First-principles data

- dissociation of adsorbed cyclo[C(CHCH)CHCHCHCH] into cyclo[C(CHC)CHCHCHCH]* and H* on Ni(111): harmonic transition-state theory on RPBE//rev-vdW-DF2 log10 k_fwd (s⁻¹) at 200 °C 7.4, log10 k_fwd (s⁻¹) at 300 °C 8.4, log10 k_fwd (s⁻¹) at 400 °C 9.2, log10 of the backward rate constant in site⁻¹ s⁻¹ at 300 °C and unit coverages 8.0
- InGaZnO4 in a low-density amorphous state at 5.53 g/cm³, Ga atom (bonded to 6 O; to 5 O without the defect; 3.51 Å from the defect) at interstitial H (charge -1; as H on metal; nearest metals Ga at 1.6 Å, Zn at 1.7 Å, Ga at 3.1 Å, Ga at 3.1 Å and Ga at 3.1 Å): HSE06 on r2SCAN geometries (remark: such values missed their lab check; a learned potential made the glass; usually not the lowest form at this charge; the sign means little, as η is near 1) ⁷¹Ga quadrupolar coupling constant C_Q -18.6 MHz